First-principles data

Crystal, Symmetry, Method, Result
SrNi2Sn2, P4/nmm, r²SCAN, theoretical density 7.09 g/cc
CrCoNiGa, F-43m, r²SCAN, Ga 4s orbital occupancy per atom 1.2; occupied Ga 4s band centre relative to EF -7.66 eV; Ga 4p orbital occupancy per atom 2.7; occupied Ga 4p band centre relative to EF -3.81 eV
KIn3O2F6, P-3m1, r²SCAN, ΔHf -2.5 eV per atom
Sn4(C2O4)(PO4)2, P21/c, r²SCAN with spin–orbit coupling, SOC-induced valence-band spin splitting 0.00 meV; linear spin-splitting coefficient for holes 0.00 eV Å; spin splitting of the conduction band 0.00 meV; spin-splitting parameter α of the conduction band 0.00 eV Å